Simulation summary

A C atom occupying a Se lattice site (CSe) in S3 Se1 Zn4 (P4̄3m, cubic) (atomically ordered alloy, growth limit most favourable to defect formation, carbon and selenium chemical potentials of 0 and -1.7 eV, respectively, measured from the elements) was studied in r2SCAN with HSE06 band edges (remark: not checked against measurements), where its formation energy E_f of the defect with charge +3 for a Fermi level at the top of the valence band equals 3.35 eV, its formation energy E_f of the defect with charge +2 for a Fermi level at the top of the valence band equals 3.64 eV, its formation energy E_f of the defect with charge 0 for a Fermi level at the top of the valence band equals 4.40 eV, its formation energy E_f of the defect with charge -1 for a Fermi level at the top of the valence band equals 5.23 eV, its formation energy E_f of the defect with charge -2 for a Fermi level at the top of the valence band equals 7.02 eV and its formation energy (E_F = E_g/2) equals 3.71 eV.
The reaction H2(g) + Cl* → H* + HCl(g) (exchange with a surface group; the molecule's H atom bonds to the surface group's Cl atom, and the rest of the molecule stays on the surface) at a surface Ga atom on otherwise uncovered (110) surface of GaAs (H bonded to a neighbouring As, A = 1.35 nm² per cell) was studied in r2SCAN+rVV10 (remark: not checked against measurements), where its ΔE_ads before reaction (negative if bound) equals -0.11 eV and its energy of the separated products relative to the separated reactants equals 1.14 eV.
An O atom (bonded to 1 Ga and 2 Zn; 2.89 Å from the defect) at an O vacancy (charge +2; the missing O was bonded to 3 Ga; nearest metals Ga at 2.7 Å, Ga at 2.7 Å, Ga at 3.3 Å, Zn at 3.3 Å and Ga at 3.3 Å) in amorphous Ga-Zn oxide (Ga:Zn = 2:1) was studied in LAK on r2SCAN geometries (remark: such values missed their lab check; a learned potential made the glass), where its oxygen-17 quadrupolar coupling C_Q equals 4.42 MHz.
Within r2SCAN, a Ga atom (bonded to 4 O; 3.54 Å from the defect) at an O vacancy holding one H (charge -1; as H on metal; the missing O was bonded to 1 In, 2 Ga and 1 Zn; nearest metals In at 1.6 Å, Ga at 2.0 Å, Ga at 2.1 Å, Zn at 2.7 Å and Ga at 3.5 Å) in non-crystalline In–Ga–Zn oxide with [In]:[Ga]:[Zn] = 2:3:1 (remark: not checked against measurements; a learned potential made the glass; it may ionize in a larger cell; metals trap two of the electrons, and in HSE06 such forms are almost never as stable as charge +1; without the cell's charged background, about 0.2 eV higher per unit of positive charge; with the core hole its sign may differ) is found to have a ΔE_B(Ga 1s, initial state) with respect to the pristine-film Ga average of -0.50 eV and a change in the atom's initial-state Ga 1s binding energy on introducing the defect of 0.08 eV.
An O atom (bonded to 3 Ga; 3.43 Å from the defect) at an O vacancy (charge 0; the missing O was bonded to 3 Ga; nearest metals Ga at 2.1 Å, Ga at 2.1 Å, Ga at 2.3 Å, Ga at 3.0 Å and Ga at 3.2 Å) in a-Ga₂O₃ was studied in LAK on r2SCAN geometries (remark: such values missed their lab check; a learned potential made the glass), where its oxygen-17 quadrupolar coupling C_Q equals 6.01 MHz.
Within DD-PBE0 on HSE06 geometries, N on P's site next to a vacancy of P in zinc-blende GaP (F-43m) (charge 0, spin 1/2, about C1 symmetry, nucleus: Ga with 3 P at 2.38 to 2.48 Å, 3.94 Å from the atom with the most spin) (remark: this charge is never the stable one; the isotropic part lacks core polarization) is found to have a ⁶⁹Ga isotropic hyperfine coupling of 479 MHz and a ⁶⁹Ga anisotropic hyperfine parameter b (A∥ = a + 2b) of 13.0 MHz.
Within PBEsol on rescaled r2SCAN geometries, a freestanding 5.05-nm-thick (110)-oriented thin film of Al1 Rh1 (Pm3̄m, cubic) (thickness of 24 atomic planes) (remark: this method missed its lab check on elements' work functions) is found to have an electron work function of 4.99 eV.
Within ωB97M-V//ωB97X-D3(BJ), the protolytic ligand substitution of PtCl₂(CO)₂(g) with CH₃C(O)OH(g) that produces Pt(CH₃C(O)O)Cl(CO)₂(g) and releases HCl(g) (remark: this method missed its lab check on activation energies) is found to have a ΔH_TS (298 K, singlet, step 2 of 2, vs. separated reactants) of 16.2 kJ mol⁻¹.
gaseous HfF4(NH3) (name: amminetetrafluorohafnium) was studied in binary-encounter-Bethe (BEB) theory on G0W0 levels//ωB97X-D3(BJ) (remark: not checked against measurements), where its ⟨σ_ion v⟩ for Maxwellian electrons at kT_e = 2 eV equals 4.5e-17 m³/s, its ⟨σ_ion v⟩ for Maxwellian electrons at kT_e = 3 eV equals 6.9e-16 m³/s, its ⟨σ_ion v⟩ for Maxwellian electrons at kT_e = 5 eV equals 7.2e-15 m³/s and its ⟨σ_ion v⟩ for Maxwellian electrons at kT_e = 10 eV equals 5.3e-14 m³/s.
Within r2SCAN on HSE06 geometries, a Li atom occupying a Mg lattice site next to a B atom occupying a Mg lattice site (LiMg–BMg) in Mg1 O1 (charge +1, spin 1/2, about Cs symmetry, nucleus: O with 6 Mg at 2.09 to 2.13 Å, 2.94 Å from the atom with the most spin, mean of 2 alike) (remark: HSE06, which gave the structure, may spread the hole too far) is found to have a ¹⁷O nuclear quadrupole coupling e²Qq/h of -0.76 MHz and a Voronoi spin population of the atom of 0.039 electrons.
the bimolecular gas-phase exchange AlF₃ + SnCl₄ → AlClF₂ + SnCl₃F was studied in CCSD(T)//ωB97X-D3(BJ) (remark: not checked against measurements), where its heat of reaction ΔH at 298 K equals 57.6 kJ mol⁻¹.
Within r2SCAN molecular dynamics, one impact of a neutral 5 eV H atom on bare monoclinic HfO2(-111) (incident along the normal, on a line that passes 0.80 Å from O 1.2 Å below the top and 1.59 Å from Hf 1.2 Å below the top, slab at 0 K, at the moment of the greatest force on the projectile) (remark: one trajectory, not a mean) is found to have a force experienced by the projectile of 10.3 eV/Å, a projectile distance to the closest hafnium atom of 1.40 Å and a projectile depth d below the host's uppermost atom (d < 0 above it) of 3.63 Å.
A Ti atom occupying a Hf lattice site next to a P atom occupying a Si lattice site (TiHf–PSi) in Hf1 O4 Si1 (I4₁/amd, tetragonal) (charge 0, C2v symmetry, local vibrational mode: the 2nd highest of 2) was studied in PBEsol at r2SCAN's lattice (remark: its lab check passed, but had no case like this; may lie within the host's longitudinal optical band), where its harmonic vibrational frequency equals 1110 cm⁻¹.
S on Si's site with added H near the interface of SiO2 on Si0.75Ge0.25(001) strained to Si (Si₀.₇₅Ge₀.₂₅ side of interface 1, d = 3.9 Å) was studied in r2SCAN (remark: one site in one model; not checked against measurements), where its energy required to remove the H atom to a free neutral atom at fixed defect charge +1 equals 2.73 eV, its energy required to remove the H atom to a free neutral atom at fixed defect charge 0 equals 2.60 eV, its H binding energy E_b (free-atom reference, E_F at the Si₀.₇₅Ge₀.₂₅ VBM, positive = bound) equals 2.73 eV, its energy cost of removing the bound H as a free atom with E_F at mid-gap of Si₀.₇₅Ge₀.₂₅ equals 2.73 eV and its BE w.r.t. free H atom (positive = bound, E_F at Si₀.₇₅Ge₀.₂₅ CB edge) equals 2.60 eV.
Within BEEF-vdW on rev-vdW-DF2 geometries, an ordered monolayer of the amine C12H27N (R-NH2 → RNH2*, R = dodecyl) on pristine (110) surface of rutile TiO₂ (remark: not checked against measurements; sensitive to the slab's thickness; a small difference, which magnifies errors; at one density or more, not every molecule is bonded to the surface) is found to have a differential reaction energy per molecule from 3.49 to 5.23 molecules/nm² (negative = favorable) of -1.7 eV.
Al(CH₃)₃* → Al(CH₃)₂* + CH₃* on Cl-precovered (7.8 nm⁻²) Al/Ir-terminated IrAl(110) (in-plane cell area 1.02 nm²) was studied in harmonic transition-state theory on r2SCAN+rVV10//rev-vdW-DF2 (remark: the same calculation in rev-vdW-DF2 missed its lab check on clean surfaces' barriers; the layer rearranges into a higher form than its reference, and a lower one may exist; any barrier to entering the layer is left out; only an estimate, as no saddle converged), where its log10 of the reactive sticking probability at 300 °C, assuming no blocking by the layer equals -0.5.